{"compound": "Zn₂SnGeO₆", "space_group": "#146", "system": "-1.5% biaxial strain in the (0001) plane", "method": "DFT (PBE)", "(0001) out-of-plane strain [%]": 1.281}
{"compound": "LiTi3Se6", "space_group": "P-3m1", "system": "-1.2% biaxial strain in the (0001) plane", "method": "PBE+D3(BJ)", "(0001) out-of-plane strain [%]": 0.650}
{"compound": "Ge₅Si₃C₂", "space_group": "#160", "system": "-3% biaxial strain in the (0001) plane", "method": "DFT (PBEsol)", "(0001) out-of-plane strain [%]": 1.813}
{"compound": "PdNi", "space_group": "#166", "system": "+0.75% biaxial strain in the (0001) plane", "method": "DFT (PBE)", "(0001) out-of-plane strain [%]": -0.547}
{"compound": "SnSi₄", "space_group": "#160", "system": "-1.2% biaxial strain in the (0001) plane", "method": "DFT (PBEsol)", "(0001) out-of-plane strain [%]": 0.649}
{"compound": "LaPrZn₆Si₄", "space_group": "#191", "system": "-2.4% biaxial strain in the (0001) plane", "method": "DFT (PBEsol)", "(0001) out-of-plane strain [%]": 2.475}
{"compound": "InGaMgO4", "space_group": "R3m", "system": "-3% biaxial strain in the (0001) plane", "method": "DFT (PBEsol)", "(0001) out-of-plane strain [%]": 2.925}
{"compound": "CdZn₅O₆", "space_group": "#156", "system": "-1.5% biaxial strain in the (0001) plane", "method": "DFT (PBE)", "(0001) out-of-plane strain [%]": 1.336}
{"compound": "TaNbCN", "space_group": "#186", "system": "-0.8% biaxial strain in the (0001) plane", "method": "DFT (PBEsol)", "(0001) out-of-plane strain [%]": 0.554}
{"compound": "Na₃LiS₄", "space_group": "#156", "system": "-1% biaxial strain in the (0001) plane", "method": "DFT (PBEsol)", "(0001) out-of-plane strain [%]": 0.408}
{"compound": "Ti₂NbN₃", "space_group": "#164", "system": "+1.2% biaxial strain in the (0001) plane", "method": "DFT (PBE)", "(0001) out-of-plane strain [%]": -1.164}
{"compound": "calcium nitride bromide", "space_group": "#166", "system": "+2.25% biaxial strain in the (0001) plane", "method": "DFT (PBEsol)", "(0001) out-of-plane strain [%]": -1.175}
{"compound": "Ga₂AlAs₃", "space_group": "#156", "system": "+3% biaxial strain in the (0001) plane", "method": "DFT (PBEsol)", "(0001) out-of-plane strain [%]": -1.463}
{"compound": "ScInN₂", "space_group": "#166", "system": "-2% biaxial strain in the (0001) plane", "method": "DFT (PBE)", "(0001) out-of-plane strain [%]": 1.063}
{"compound": "SnSi₃O₈", "space_group": "#143", "system": "+1.5% biaxial strain in the (0001) plane", "method": "DFT (PBEsol)", "(0001) out-of-plane strain [%]": -0.438}
{"compound": "2H-WSSe", "system": "+1% biaxial strain in the (0001) plane", "method": "PBE+D3(BJ)", "(0001) out-of-plane strain [%]": -0.342}